| formula | symmetry | theory | V/N [A^3/atom] |
|---|---|---|---|
| OsAl | Pm-3m | r2SCAN | 13 |
| Ti2NiPt | Pmmn | r2SCAN | 14 |